Simulation summary

[rev-vdW-DF2] Ta2O5 (space group C2/m, #12) (remark: has imaginary modes): nearest-neighbor O-O distance = 2.565 Å, d_min(O-Ta) = 1.877 Å, nearest-neighbor Ta-Ta distance = 3.341 Å
[DFT (r2SCAN)] the (221)[1-10] symmetric tilt grain boundary in rutile TiO2 (remark: may depend on the cell's size): nearest-neighbour O–O distance = 2.46 Å, closest O-Ti distance = 1.76 Å, nearest-neighbour Ti–Ti distance = 2.76 Å
[rev-vdW-DF2] RhO2 (space group P42/mnm, #136) (remark: open d shells are described poorly without a U): nearest-neighbor O-O distance = 2.456 Å, d_min(O-Rh) = 1.954 Å, nearest-neighbor Rh-Rh distance = 3.104 Å
[rev-vdW-DF2] beta-PtO2: nearest-neighbor O-O distance = 2.526 Å, d_min(O-Pt) = 2.018 Å, nearest-neighbor Pt-Pt distance = 3.170 Å
[rev-vdW-DF2] orthorhombic V2O5 (space group Pmmn, #59) (remark: has imaginary modes): nearest-neighbor O-O distance = 2.383 Å, d_min(O-V) = 1.587 Å, nearest-neighbor V-V distance = 3.118 Å
[DFT (r2SCAN)] (301) symmetric tilt boundary about the [010] axis in rutile-phase SnO2: nearest-neighbour O–O distance = 2.61 Å, closest O-Sn distance = 2.03 Å, nearest-neighbour Sn–Sn distance = 3.12 Å
[rev-vdW-DF2] cubic Sc2O3 (space group Ia-3): nearest-neighbor O-O distance = 2.734 Å, d_min(O-Sc) = 2.084 Å, nearest-neighbor Sc-Sc distance = 3.240 Å